First-principles data

We ran r2SCAN+rVV10//rev-vdW-DF2 on AlCl3 adsorbed on Ir(111) (remark: the same calculation in rev-vdW-DF2 missed its lab check on binding energies) and found that its G_ads (harmonic), 10 Pa, 200 °C is -1.18 eV, its G_ads (harmonic), 10 Pa, 300 °C is -0.93 eV and its G_ads (harmonic), 10 Pa, 400 °C is -0.68 eV.

We ran rev-vdW-DF2 on SiH4 adsorbed on Si-terminated t-MoSi2(112) (remark: this method missed its lab check on binding energies) and found that its G_ads (harmonic), 10 Pa, 200 °C is 0.69 eV, its G_ads (harmonic), 10 Pa, 300 °C is 0.86 eV and its G_ads (harmonic), 10 Pa, 400 °C is 1.04 eV.

We ran optB88-vdW//rev-vdW-DF2 on BCl3 adsorbed on Mo(110) (remark: the same calculation in rev-vdW-DF2 missed its lab check on binding energies) and found that its G_ads (harmonic), 10 Pa, 200 °C is -0.85 eV, its G_ads (harmonic), 10 Pa, 300 °C is -0.60 eV and its G_ads (harmonic), 10 Pa, 400 °C is -0.36 eV.

We ran rev-vdW-DF2 on BH2F on W(110) (remark: this method missed its lab check on binding energies) and found that its G_ads (harmonic), 10 Pa, 200 °C is -0.99 eV, its G_ads (harmonic), 10 Pa, 300 °C is -0.73 eV and its G_ads (harmonic), 10 Pa, 400 °C is -0.48 eV.

We ran r2SCAN+rVV10//rev-vdW-DF2 on HCl on Si/Ti-terminated Ti5Si3(0001) (remark: the same calculation in rev-vdW-DF2 missed its lab check on binding energies; run without spin, with rev-vdW-DF2's change with spin added; the program warned about an electronic state) and found that its G_ads (harmonic), 10 Pa, 200 °C is 0.48 eV, its G_ads (harmonic), 10 Pa, 300 °C is 0.68 eV and its G_ads (harmonic), 10 Pa, 400 °C is 0.88 eV.

When adsorbed I atom on NiSi(111) with mixed Ni–Si termination is calculated with rev-vdW-DF2 (remark: this method missed its lab check on binding energies), the G_ads (harmonic), 10 Pa, 200 °C is -1.81 eV, the G_ads (harmonic), 10 Pa, 300 °C is -1.61 eV and the G_ads (harmonic), 10 Pa, 400 °C is -1.40 eV.

When adsorbed Si3H8 on the Si-terminated (011) facet of PtSi (axes chosen so that b < a < c) is calculated with rev-vdW-DF2 (remark: this method missed its lab check on binding energies), the G_ads (harmonic), 10 Pa, 200 °C is 0.74 eV, the G_ads (harmonic), 10 Pa, 300 °C is 0.98 eV and the G_ads (harmonic), 10 Pa, 400 °C is 1.22 eV.

We ran r2SCAN+rVV10//rev-vdW-DF2 on adsorbed SiH3CH3 on the Si-terminated (011) facet of IrSi (axes chosen so that b < a < c) (remark: the same calculation in rev-vdW-DF2 missed its lab check on binding energies) and found that its G_ads (harmonic), 10 Pa, 200 °C is 0.59 eV, its G_ads (harmonic), 10 Pa, 300 °C is 0.81 eV and its G_ads (harmonic), 10 Pa, 400 °C is 1.02 eV.

We ran optB88-vdW//rev-vdW-DF2 on CH2NH adsorbed on Rh(111) (remark: the same calculation in rev-vdW-DF2 missed its lab check on binding energies) and found that its G_ads (harmonic), 10 Pa, 200 °C is -0.31 eV, its G_ads (harmonic), 10 Pa, 300 °C is -0.04 eV and its G_ads (harmonic), 10 Pa, 400 °C is 0.23 eV.

We ran r2SCAN+rVV10//rev-vdW-DF2 on cyclo[C(CH(CH3)2)CH2CH2C(CH3)CHCH] adsorbed on Ru(10-11) (remark: the same calculation in rev-vdW-DF2 missed its lab check on binding energies; some starts fell apart, so it may be short-lived) and found that its G_ads (harmonic), 10 Pa, 200 °C is -2.06 eV, its G_ads (harmonic), 10 Pa, 300 °C is -1.75 eV and its G_ads (harmonic), 10 Pa, 400 °C is -1.44 eV.

When C2H2 adsorbed on Al-terminated Al3Ta(110) is calculated with RPBE//rev-vdW-DF2 (remark: the same calculation in rev-vdW-DF2 missed its lab check on binding energies), the G_ads (harmonic), 10 Pa, 200 °C is 0.09 eV, the G_ads (harmonic), 10 Pa, 300 °C is 0.35 eV and the G_ads (harmonic), 10 Pa, 400 °C is 0.60 eV.

We ran rev-vdW-DF2 on CH3CH(CH3)NCH2 adsorbed on Al/Ni-terminated NiAl(110) (remark: this method missed its lab check on binding energies) and found that its G_ads (harmonic), 10 Pa, 200 °C is 0.16 eV, its G_ads (harmonic), 10 Pa, 300 °C is 0.45 eV and its G_ads (harmonic), 10 Pa, 400 °C is 0.73 eV.

When MoOBr2 on Si-terminated Mo5Si3(110) is calculated with RPBE//rev-vdW-DF2 (remark: the same calculation in rev-vdW-DF2 missed its lab check on binding energies), the G_ads (harmonic), 10 Pa, 200 °C is -0.93 eV, the G_ads (harmonic), 10 Pa, 300 °C is -0.61 eV and the G_ads (harmonic), 10 Pa, 400 °C is -0.29 eV.

When C2H6 adsorbed on Si-terminated t-WSi2(112) is calculated with rev-vdW-DF2 (remark: this method missed its lab check on binding energies), the G_ads (harmonic), 10 Pa, 200 °C is 0.71 eV, the G_ads (harmonic), 10 Pa, 300 °C is 0.90 eV and the G_ads (harmonic), 10 Pa, 400 °C is 1.08 eV.

We ran rev-vdW-DF2 on Al(CH3CH(CH2)CH3)2(Me-amd)(ads) on IrAl(110) (Al/Ir termination) (Me-amd: N,N'-dimethylacetamidinate) (remark: this method missed its lab check on binding energies) and found that its G_ads (harmonic), 10 Pa, 200 °C is -0.60 eV, its G_ads (harmonic), 10 Pa, 300 °C is -0.24 eV and its G_ads (harmonic), 10 Pa, 400 °C is 0.12 eV.

When Al(CH3)I2 on Cu(111) is calculated with r2SCAN+rVV10//rev-vdW-DF2 (remark: the same calculation in rev-vdW-DF2 missed its lab check on binding energies), the G_ads (harmonic), 10 Pa, 200 °C is -1.43 eV, the G_ads (harmonic), 10 Pa, 300 °C is -1.16 eV and the G_ads (harmonic), 10 Pa, 400 °C is -0.90 eV.